Simulation summary

## As2CCa3Ti in P-6m2
optB88-vdW results
mean density of states in a window of roughly ±0.2 eV centred on EF: 0.566 states/eV per atom
electron spin polarization in an energy window around EF: 3.72 %
maximum site-projected spin moment: 0.797 μ_B